formula	symmetry	theory	result
Sr2PtAg3Sn4	P-4m2	DFT (r2SCAN)	electrons per atom (filled shells, Sn 5p) 3.2; band centre from the Fermi level (filled shells, Sn 5p) -2.73 eV
LaAu2Zn	Cmcm	DFT (r2SCAN)	electrons per atom (filled shells, Zn 3d) 10; band centre from the Fermi level (filled shells, Zn 3d) -7.56 eV
CeIrGe	Pnma	DFT (r2SCAN)	electrons per atom (filled shells, Ce 5d) 2.4; band centre from the Fermi level (filled shells, Ce 5d) -2.80 eV; electrons per atom (filled shells, Ce 4f) 1.1; band centre from the Fermi level (filled shells, Ce 4f) -0.70 eV; electrons per atom (filled shells, Ir 5d) 7.9; band centre from the Fermi level (filled shells, Ir 5d) -2.77 eV
Pd7GaAs2	I4/mmm	DFT (r2SCAN)	electrons per atom (filled shells, Pd 4d) 9.2; band centre from the Fermi level (filled shells, Pd 4d) -3.26 eV; electrons per atom (filled shells, Ga 4s) 1.2; band centre from the Fermi level (filled shells, Ga 4s) -6.77 eV; electrons per atom (filled shells, Ga 4p) 2.0; band centre from the Fermi level (filled shells, Ga 4p) -3.93 eV
EuPo	Fm-3m	r2SCAN+rVV10	electrons per atom (filled shells, Eu 5d) 1.4; band centre from the Fermi level (filled shells, Eu 5d) -3.86 eV; electrons per atom (filled shells, Eu 4f) 6.9; band centre from the Fermi level (filled shells, Eu 4f) -0.33 eV; electrons per atom (filled shells, Po 6p) 4.5; band centre from the Fermi level (filled shells, Po 6p) -3.04 eV
Ca3Ag5	P-62m	DFT (r2SCAN)	electrons per atom (filled shells, Ag 4d) 9.9; band centre from the Fermi level (filled shells, Ag 4d) -5.06 eV
IrF3	Fd-3m	DFT (r2SCAN)	electrons per atom (filled shells, Ir 5d) 6.9; band centre from the valence band top (filled shells, Ir 5d) -2.28 eV; electrons per atom (filled shells, F 2p) 5.5; band centre from the valence band top (filled shells, F 2p) -5.94 eV
KCuAu2S2	C2/m	r2SCAN+rVV10	electrons per atom (filled shells, K 3p) 6.0; band centre from the valence band top (filled shells, K 3p) -14.40 eV; electrons per atom (filled shells, Cu 3d) 9.7; band centre from the valence band top (filled shells, Cu 3d) -2.42 eV; electrons per atom (filled shells, Au 5d) 9.6; band centre from the valence band top (filled shells, Au 5d) -4.18 eV
BaPdIn3	I4mm	DFT (r2SCAN)	electrons per atom (filled shells, Ba 5p) 6.0; band centre from the Fermi level (filled shells, Ba 5p) -13.64 eV; electrons per atom (filled shells, Pd 4d) 9.4; band centre from the Fermi level (filled shells, Pd 4d) -2.85 eV; electrons per atom (filled shells, In 5s) 1.2; band centre from the Fermi level (filled shells, In 5s) -5.26 eV
Tl2PuSnS4	P2/m	r2SCAN+rVV10	electrons per atom (filled shells, Sn 5s) 1.8; band centre from the Fermi level (filled shells, Sn 5s) -5.37 eV; electrons per atom (filled shells, Sn 5p) 1.6; electrons per atom (filled shells, S 3p) 4.5; band centre from the Fermi level (filled shells, S 3p) -3.02 eV
Ba2Pd6GaSb	R-3m	DFT (r2SCAN)	electrons per atom (filled shells, Ba 5p) 6.0; band centre from the Fermi level (filled shells, Ba 5p) -13.56 eV; electrons per atom (filled shells, Pd 4d) 9.5; band centre from the Fermi level (filled shells, Pd 4d) -2.42 eV; electrons per atom (filled shells, Ga 4s) 1.2; band centre from the Fermi level (filled shells, Ga 4s) -6.72 eV
C6H6N4O2	P-1	r2SCAN+rVV10	electrons per atom (filled shells, C 2p) 2.3; band centre from the valence band top (filled shells, C 2p) -5.66 eV; electrons per atom (filled shells, H 1s) 0.5; band centre from the valence band top (filled shells, H 1s) -6.92 eV; electrons per atom (filled shells, O 2p) 4.7; band centre from the valence band top (filled shells, O 2p) -2.90 eV